We ran r2SCAN+rVV10 on the band of the rock of CH3 bonded to C (mixed with the C-C stretch of CH3 bonded to C; the lower in wavenumber of 2 such; one mode per cell) at the reacting site before the step O-SiH2(NEt2)* + H2O → O-SiH2(OH)* + HNEt2 (earlier: SiH2(NEt2)2 binds at O-H and loses NEt2 as HNEt2) on amorphous InGaZnO4 with 6.9 OH per nm² (1.2 nm² cell) (remark: such values missed their lab check in r2SCAN+rVV10; one small patch, and a learned potential made the glass) and found that its harmonic wavenumber is 1095 cm-1 and its harmonic wavenumber with D in place of H is 917 cm-1. When the band of the C-C stretch of CH3 bonded to C (mixed with the N-C stretch of CH2 bonded to C and N; the lower in wavenumber of 2 such; one mode per cell) at the reacting site before the step (O)2Hf(NEtMe)2* + H2O → (O)2Hf(NEtMe)(OH)* + HNEtMe (earlier: Hf(NEtMe)4 binds at O-H and loses NEtMe as HNEtMe, then the grafted group loses NEtMe as HNEtMe to another O-H) on OH-terminated amorphous SiO2 (4.1 OH nm⁻²) (1.5 nm² cell) is calculated with rev-vdW-DF2 (remark: such values missed their lab check in r2SCAN+rVV10; one small patch, and a learned potential made the glass), the harmonic wavenumber is 872 cm-1. We ran r2SCAN+rVV10 on the band of the rock of CH3 bonded to C (mixed with the Ru-O stretch of O bonded to C and Ru; skeletal bend at C bonded to two C, O and Ru; the lower in wavenumber of 2 such; one mode per cell) at the reacting site after the step Cu(acac)2 → Cu(acac)* + acac* on pristine Ru(0001) slab (1.0 nm² cell) (remark: such values missed their lab check in r2SCAN+rVV10; the product may have lower forms) and found that its harmonic wavenumber is 556 cm-1 and its harmonic wavenumber with D in place of H is 500 cm-1. We ran PBEsol on the band of the skeletal bend at CH bonded to two C (the 2nd highest in wavenumber of 3 such; one mode per cell) at the reacting site after the step N-H* + SiPh(OMe)3 → N-SiPh(OMe)2* + MeOH on β-Si3N4(0001) with 6.0 NH2 and 6.0 NH per nm² (1.5 nm² cell) (remark: such values missed their lab check in r2SCAN+rVV10; the product may have lower forms) and found that its harmonic wavenumber is 608 cm-1.